Formula & Case & Functional & Remark & Result \\
\hline
a shorted capacitor of tetragonal (P4mm) PbTiO3 (001) between O-ended IrO2(110) electrodes & 11 cation planes thick, ending in PbO, rutile IrO2 strained to fit the film, single domain, planes counted from the interface that the polarization points away from & r2SCAN+rVV10 & not checked against measurements; an electrode reconstructed; an interface reacted & N(EF) in cation plane 7 3.8e-05 per eV per cation; N(EF) in cation plane 8 0.00028 per eV per cation; N(EF) in cation plane 9 0.00099 per eV per cation; N(EF) in cation plane 10 0.011 per eV per cation; N(EF) in cation plane 11 0.062 per eV per cation \\
short-circuited Al/BaTiO3/Al heterostructure (tetragonal P4mm film, all layers (001)-oriented) & 16 cation planes thick, ending in TiO2 below and BaO above, fcc Al strained to fit the film, started as one domain, polarized away from the top interface, planes counted from the interface that the polarization points away from & r2SCAN+rVV10 & not checked against measurements; an electrode reconstructed & N(EF) in cation plane 7 0.0045 per eV per cation; N(EF) in cation plane 8 0.37 per eV per cation; N(EF) in cation plane 9 0.0056 per eV per cation; N(EF) in cation plane 10 0.50 per eV per cation; N(EF) in cation plane 11 0.0078 per eV per cation; N(EF) in cation plane 12 0.70 per eV per cation \\
a shorted capacitor of tetragonal (P4mm) PbTiO3 (001) between Au(001) electrodes & 17 cation planes thick, ending in TiO2, fcc Au strained to fit the film, abrupt single-domain model, planes counted from the interface that the polarization points away from & r2SCAN+rVV10 & not checked against measurements; the electrode is strained by up to 5.7% & N(EF) in cation plane 7 3e-06 per eV per cation; N(EF) in cation plane 8 1.2e-06 per eV per cation; N(EF) in cation plane 9 3.1e-06 per eV per cation; N(EF) in cation plane 10 2e-06 per eV per cation; N(EF) in cation plane 11 5.5e-05 per eV per cation; N(EF) in cation plane 12 2.5e-05 per eV per cation \\
Mo(110)/wz-Al0.67Sc0.33N(0001)/Mo(110) heterostructure under short-circuit conditions & 8 cation planes thick, ordered alloy with zigzag chains of the rarer cation, bcc Mo strained to fit the film, abrupt single-domain model, with 1/3 H added for each outermost cation at its top interface, polarized away from the top interface, planes counted from the interface that the polarization points away from & r2SCAN+rVV10 & not checked against measurements & N(EF) in cation plane 7 0.011 per eV per cation; N(EF) in cation plane 8 0.053 per eV per cation \\
a shorted capacitor of tetragonal (P4mm) PbTiO3 (001) on SrO-ended SrRuO3(001) and under Au(001) & 17 cation planes thick, ending in TiO2, cubic perovskite SrRuO3 and fcc Au strained to fit the film, abrupt single-domain model, polarized away from the top interface, reached by spontaneous reversal from the opposite polarity, planes counted from the interface that the polarization points away from & r2SCAN+rVV10 & not checked against measurements; the top electrode is strained by up to 5.7% & N(EF) in cation plane 7 1.5e-05 per eV per cation; N(EF) in cation plane 8 7.6e-06 per eV per cation; N(EF) in cation plane 9 7.1e-06 per eV per cation; N(EF) in cation plane 10 3.1e-05 per eV per cation; N(EF) in cation plane 11 0.00037 per eV per cation; N(EF) in cation plane 12 0.00028 per eV per cation \\
Mo/o-Hf0.5Zr0.5O2/Mo stack in short circuit ((001)-oriented Pca2_1 film, (110)-oriented metal) & 8 cation planes thick, ordered alloy, bcc Mo strained to fit the film, abrupt single-domain model, polarization counted from cubic fluorite, with Mo in place of all the outermost cations and 1 O added for each outermost cation at its top interface, polarized away from the top interface, planes counted from the interface that the polarization points away from & r2SCAN+rVV10 & not checked against measurements; the film became distorted at an interface & N(EF) in cation plane 7 0.0061 per eV per cation; N(EF) in cation plane 8 0.13 per eV per cation \\